Simulation summary

When Al₂Ga₂P₃As in #6 ([100] axis strained by +1.6%, remaining dimensions unchanged) is calculated with PET-OMAD-S (machine-learned potential), the strain energy is 2.564 meV/atom and the uniaxial stress (tension positive) is 2.427 GPa.
We ran rev-vdW-DF2 on SnBi2Te4 in I-4m2 (-0.5% uniaxial strain along [001]) and found that its strain energy is 0.235 meV/atom and its uniaxial stress (tension positive) is -0.436 GPa.
We ran Stillinger-Weber (force field) on CdZn7S6Te2 in P3m1 (+1.5% biaxial strain in the (11-20) plane, other dimensions held) and found that its strain energy is 6.474 meV/atom and its average in-plane stress (σxx + σyy)/2 (tensile > 0) is 2.881 GPa.
We ran PET-OMat-S+D3(BJ) (machine-learned potential) on 2H-WSSe ((0001) biaxial strain, ε = -1%) and found that its strain energy is 2.927 meV/atom and its average in-plane stress (σxx + σyy)/2 (tensile > 0) is -2.550 GPa.
When a 2D sheet of ZrTiP₂Cl₂ (in-plane strain: +0.5%, biaxial) is calculated with GGA-PBE, the strain energy is 0.539 meV/atom and the mean in-plane stress (σxx + σyy)/2 (negative in compression) is 0.573 N/m.
We ran PET-MAD-S 1.6 (machine-learned potential) on the zirconium aluminum carbide Zr₃Al₃C₅ in #194 ((0001) biaxial strain, ε = -1%) and found that its strain energy is 3.557 meV/atom and its average in-plane stress (σxx + σyy)/2 (tensile > 0) is -4.709 GPa.
When Cu₃PS₂Se₂ in #5 (under +4.5% shear between [100] and [010]) is calculated with GGA-PBEsol, the strain energy is 5.340 meV/atom and the tangential stress is 2.067 GPa.
When the zirconium titanium selenide ZrTiSe₄ in #119 ((001) in-plane biaxial strain of +4.5%, no out-of-plane cell relaxation) is calculated with PET-OMat-S (machine-learned potential), the strain energy is 49.73 meV/atom and the average in-plane stress (σxx + σyy)/2 (tensile > 0) is 6.086 GPa.
When CsCl-type SiRu in #221 ((001) in-plane biaxial strain of +1.6%, no out-of-plane cell relaxation) is calculated with PET-OMat-S (machine-learned potential), the strain energy is 11.94 meV/atom and the average in-plane stress (σxx + σyy)/2 (tensile > 0) is 9.132 GPa.
When the gallium aluminum phosphide Ga₄AlP₅ in #44 ((001) biaxial strain, ε = -3.6%) is calculated with PET-OMat-S (machine-learned potential), the strain energy is 23.31 meV/atom and the average in-plane stress (σxx + σyy)/2 (tensile > 0) is -5.207 GPa.
When InAlNSb in #160 (-1.5% uniaxial strain parallel to [1-100]) is calculated with GGA-PBE (remark: doubtful), the strain energy is 0.229 meV/atom.
We ran MACE-MPA-0 (machine-learned potential) on intermetallic Na₂Pt in #194 ((10-10) biaxial strain, ε = +0.5%) and found that its strain energy is 0.079 meV/atom and its average in-plane stress (σxx + σyy)/2 (tensile > 0) is 0.121 GPa.
When intermetallic CoPd in #166 ((10-10) biaxial strain, ε = -1.5%) is calculated with EAM (force field), the strain energy is 5.300 meV/atom and the average in-plane stress (σxx + σyy)/2 (tensile > 0) is -4.302 GPa.
We ran rigid-ion Morse (force field) on Sc₂TiSiO₇ in #8 ((001) in-plane biaxial strain of -3.6%, no out-of-plane cell relaxation) and found that its strain energy is 38.34 meV/atom and its average in-plane stress (σxx + σyy)/2 (tensile > 0) is -14.99 GPa.
We ran GFN1-xTB (tight binding) on cubic Si₃N₄ (under +5.4% shear between [001] and [110]) and found that its strain energy is 16.86 meV/atom and its tangential stress is 11.08 GPa.
When IrNiGeSi in Pmc21 (+2.4% uniaxial strain along [001]) is calculated with GGA-PBEsol (remark: doubtful), the strain energy is 4.708 meV/atom.
When intermetallic PtCu₃ in #12 (under +6.75% shear between [100] and [010]) is calculated with EAM (force field), the strain energy is 6.453 meV/atom and the tangential stress is 2.608 GPa.
We ran GGA-PBEsol on a 2D sheet of Hf₂Zr₂Se₄Te₃S (uniaxially strained by +2% along a shortest lattice vector, transverse dimensions unchanged) and found that its strain energy is 2.936 meV/atom and its in-plane uniaxial stress (+ tensile, − compressive) is 1.164 N/m.
We ran revPBE+D3(BJ) on Sb₂S₃ in #12 ([100] axis strained by -4.5%, remaining dimensions unchanged) and found that its strain energy is 9.776 meV/atom and its uniaxial stress (tension positive) is -3.493 GPa.
When intermetallic MgAg in #166 ((0001) biaxial strain, ε = -3%) is calculated with SevenNet-l3i5 (machine-learned potential), the strain energy is 9.175 meV/atom and the average in-plane stress (σxx + σyy)/2 (tensile > 0) is -2.744 GPa.
When the copper indium aluminum oxide Cu₃In₂AlO₆ in #164 ((10-10) in-plane biaxial strain of +1%, no out-of-plane cell relaxation) is calculated with GGA-PBEsol, the strain energy is 2.769 meV/atom and the average in-plane stress (σxx + σyy)/2 (tensile > 0) is 3.882 GPa.
When a 2D sheet of SnGeSeTe (in-plane uniaxial ε = +0.8%, ⊥ shortest lattice translation) is calculated with PET-MAD-S 1.6 (machine-learned potential) (remark: doubtful: it relaxed to a cell whose proportions differ from the given one's by over 8%), the strain energy is 0.277 meV/atom and the in-plane uniaxial stress (+ tensile, − compressive) is 0.123 N/m.
When AgInSe2 in P4/nmm (+3% biaxial strain in the (001) plane) is calculated with GGA-PBEsol (remark: doubtful), the strain energy is 9.372 meV/atom.
When vacancy-ordered double perovskite Cs₂TeI₆ (+2% uniaxial strain parallel to [111]) is calculated with DFT-LDA, the strain energy is 1.237 meV/atom and the uniaxial stress (tension positive) is 0.498 GPa.
When CuAu-I ordered InGaAs₂ ([110] axis strained by +3%, remaining dimensions unchanged) is calculated with HSE03 (remark: doubtful: it includes the strain energy of another functional's geometry), the strain energy is 1.615 meV/atom.
We ran SevenNet-l3i5 (machine-learned potential) on intermetallic Zr₂Fe₃Ga in #194 ((10-10) biaxial strain, ε = +0.8%) and found that its strain energy is 1.193 meV/atom and its average in-plane stress (σxx + σyy)/2 (tensile > 0) is 1.580 GPa.
When a 2D sheet of cadmium lead oxide CdPbO₂ (in-plane strain: -2%, biaxial) is calculated with SevenNet-0+D3(BJ) (machine-learned potential), the strain energy is 5.327 meV/atom and the mean in-plane stress (σxx + σyy)/2 (negative in compression) is -0.986 N/m.
We ran GGA-PBEsol on SnSi₄Ge₅ in #44 ((001) biaxial strain, ε = +2%) and found that its strain energy is 6.718 meV/atom and its average in-plane stress (σxx + σyy)/2 (tensile > 0) is 2.456 GPa.
When SnSi₂Ge₃ in #119 ((001) biaxial strain, ε = -1.5%) is calculated with DFT-LDA, the strain energy is 4.395 meV/atom and the average in-plane stress (σxx + σyy)/2 (tensile > 0) is -2.070 GPa.
We ran SevenNet-0 (machine-learned potential) on the zirconium tin selenide ZrSnSe₄ in #82 ((110) in-plane biaxial strain of +4.5%, no out-of-plane cell relaxation) and found that its strain energy is 8.461 meV/atom and its average in-plane stress (σxx + σyy)/2 (tensile > 0) is 0.956 GPa.
When the scandium indium nitride ScInN₂ in #123 ([110] axis strained by +3.6%, remaining dimensions unchanged) is calculated with DFT-LDA, the strain energy is 14.78 meV/atom and the uniaxial stress (tension positive) is 10.35 GPa.
We ran GGA-PBEsol on CuPt-ordered InGaSb2 in R3m (-2.25% biaxial strain in the (0001) plane) and found that its strain energy is 10.05 meV/atom and its average in-plane stress (σxx + σyy)/2 (tensile > 0) is -2.345 GPa.